With PBEsol, we obtain for monoclinic Ta10NiPt [C2/m] (remark: doubtful: the cell and its end members may not have kept one structure) an energy relative to the composition-weighted average of Ta5Pt and Ta5Ni in their Cmmm forms of -0.193 meV atom⁻¹.